B8 AlAs, under uniaxial strain of +2% in the [0001] direction by LDA+SOC → near-Fermi-level density of states (DOS, window half-width ≈ 0.2 eV) 0.230 states/eV per atom, average Fermi velocity 6.071 10⁵ m/s
cinnabar (HgS) (space group P3$_2$21) by HSE06+D3 → directionally averaged hole effective mass (harmonic mean) 1.199 m₀
Pb$_3$O$_4$ (space group Pbam) by HSE06 → longest center-to-vertex distance in the Pb coordination polyhedron 3.202 angstrom
B2 PdCu by r²SCAN-L → near-Fermi-level density of states (DOS, window half-width ≈ 0.2 eV) 0.899 states/eV per atom, average Fermi velocity 3.186 10⁵ m/s